First-principles data

Compound; Case; Method; Remark; ΔE_elec of reaction [eV]; Gibbs reaction energy at 200 °C, all gases at 1 bar each [eV]; Gibbs reaction energy at 300 °C, all gases at 1 bar each [eV]; Gibbs reaction energy at 400 °C, all gases at 1 bar each [eV]
Mo deposition reaction MoOCl4(g) + 4/3 NH3(g) → Mo(s) + 2/3 N2(g) + 1/2 O2(g) + 4 HCl(g); -; rev-vdW-DF2; this method missed its lab check, putting depositions too far uphill; 4.34; 2.13; 1.75; 1.38
reaction Ru(acac)2(CO)2(g) + 18 N2O(g) → Ru(s) + 12 CO2(g) + 7 H2(g) + 18 N2(g); acac: acetylacetonate; optB88-vdW//rev-vdW-DF2; this method missed its lab check, putting depositions too far uphill; -40.77; -54.71; -57.16; -59.65
reaction Rh(EtCp)(cod)(g) + 15 HCOOH(g) → Rh(s) + 30 CO(g) + 51/2 H2(g); cod: 1,5-cyclooctadiene; r2SCAN+rVV10//rev-vdW-DF2; this method missed its lab check, putting depositions too far uphill; 41.46; 8.45; 2.96; -2.57